According to rev-vdW-DF2, the tantalum tin selenide TaSnSe4 [P2/m] (cell parameters taken from TaSnS4) has an electronic DOS in a window of about ±0.2 eV centered on the Fermi energy of 0.388 states/eV per atom.

According to revPBE, 4H-silicon carbide [P63mc] has an average electron effective mass of 0.35 m_e. As measured, it has an electron mass of 0.36 m_e (4H, 300 K).

At the PBEsol level, the titanium tantalum niobium nitride TiTaNb2N4 [P3m1] ((0001) biaxial strain, ε = +1.5%) shows an electronic DOS in a window of about ±0.2 eV centered on the Fermi energy of 0.294 states/eV per atom, a total energy per atom referenced to zero strain of 10.31 meV/atom and an average in-plane stress (tensile positive) of 10.54 GPa.

According to PBE, Al1 Bi1 La1 O6 Sc1 [R3] (uniaxially strained by -3.6% along [1-100], zero transverse strain) has a total energy per atom referenced to zero strain of 15.04 meV/atom and a longitudinal stress in uniaxial tension (+) or compression (−) of -9.874 GPa.